Computed values

1. quartz (silicon(IV) oxide) (P3_221), potassium interstitial paired with substitutional hafnium on the silicon site, charge +1, atom: Hf with 4 O at 1.91 to 1.97 Å, part of the defect: r2SCAN ΔSCF (remark: such values missed their lab check, which had only other elements; the frozen core may make Hf's shifts 10 to 20% too large) Hf 4f core-level binding energy shift relative to substitutional Hf on the Si site in charge state 0 0.85 eV, initial-state component of the Hf 4f XPS chemical shift, referenced to hafnium substituting for silicon in the 0 charge state 0.86 eV, core-hole screening contribution to the Hf 4f binding-energy shift with respect to substitutional Hf_Si with charge 0 -0.01 eV